Computed values

Formula  Space group  Functional  Result
B2 La1 Rh2  Fddd, #70  r2SCAN  unscreened free-carrier plasma energy ħω_p 3.52 eV; minimum principal-axis bare plasma energy ħω_p,min 3.03 eV; ħω of the lowest plasmon 12.28 eV; absorptance averaged over the solar spectrum in the opaque limit 51 %; daylight transmittance of a 10 nm film 27 %; hyperbolic bandwidth 0.00 eV
In4As3Te  I-42m  r2SCAN+rVV10  unscreened free-carrier plasma energy ħω_p 3.58 eV; minimum principal-axis bare plasma energy ħω_p,min 3.36 eV; ħω of the lowest plasmon 1.23 eV; width of the transparent region above the plasmon frequency 0.87 eV; absorptance averaged over the solar spectrum in the opaque limit 64 %; daylight transmittance of a 10 nm film 63 %